Computed values

We ran r²SCAN+rVV10 on Ca5Bi3 (P63/mcm) and found that its volume per atom is 32.0 Å³ per atom.